PBEsol gives intergranular diffusion of Mn in fcc Cu along the (321)[-111] symmetric tilt CSL boundary (Σ7) (remark: the same calculation in r2SCAN missed its lab check) a [-111] diffusion activation energy, migration plus any defect formation of 1.36 eV, a [1-45] diffusion activation energy, migration plus any defect formation of 1.36 eV, an activation energy in the easiest direction minus the bulk value of -0.67 eV and a Qgb − Qv + E_seg (minimum over directions, E_seg < 0 for segregation) of -0.91 eV.

PBEsol on HSE06 geometries predicts that the Zr–B complex (Zr(Si)–B(Si)) in quartz (silicon(IV) oxide) in P3₂21, No. 154 (charge 0, spin 1/2, about C1 symmetry, nucleus: Si with 4 O at 1.60 to 1.61 Å, 4.3 Å from the atom with the most spin) (remark: the isotropic part lacks core polarization) has a ²⁹Si isotropic hf coupling (Axx + Ayy + Azz)/3 of -1.50 MHz and an anisotropic part b of the silicon-29 hyperfine interaction (where A∥ = a + 2b) of -0.25 MHz.

PBEsol ΔSCF on r²SCAN+rVV10 geometries predicts that a Cl atom (bonded to Al; accepting an H bond from O) of intact adsorbed AlMeCl2 on amorphous HfO₂ bearing 6.7 OH groups per square nanometer (coverage 0.84 per nm²) (remark: not checked against measurements; one small patch, and a learned potential made the glass; partly dissociated, with a bond stretched by over 18%) has a core-level Cl 2p3/2 binding-energy shift (relative to Cl bonded to Al in gaseous AlMeCl2) of -2.85 eV.

HSE06 predicts that the Y–Mg complex (Y(Hf)–Mg(Hf)) in ordered Hf₀.₅Zr₀.₅O₂ in Pc, No. 7 (polar orthorhombic phase, Hf and Zr in alternate (001) planes, charge 0, spin 1/2, about C1 symmetry, nucleus: O with 2 Zr at 2.09 to 2.10 Å, 1 O at 2.17 Å and 1 Hf at 2.63 Å, with the most spin) (remark: a lower, rearranged state exists) has an oxygen-17 hyperfine interaction tensor eigenvalue closest to zero of 50.0 MHz, a ¹⁷O HFC principal value Aii (second largest in magnitude) of 51.3 MHz, an oxygen-17 hyperfine interaction tensor eigenvalue farthest from zero of -240 MHz and a core-polarisation term of the isotropic ¹⁷O HFCC of 84.0 MHz.